Calculated properties

rutile TiO2 in P42/mnm, Pd on Ti's site, net spin 1 μB at charge -1 and 2 μB at charge -2; HISS (remark: depends on the cell's size; such values missed their lab check); structural relaxation energy of the q = -1 state from the atomic positions of the q = -2 state: 1.32 eV; Huang–Rhys factor in charge state -1, starting from the geometry of charge state -2: 22; accepting-mode phonon energy ħΩ for charge state -1, along the -1/-2 configuration coordinate: 57 meV; structural relaxation energy of the q = -2 state from the atomic positions of the q = -1 state: 1.36 eV; Huang–Rhys factor in charge state -2, starting from the geometry of charge state -1: 24; accepting-mode phonon energy ħΩ for charge state -2, along the -1/-2 configuration coordinate: 53 meV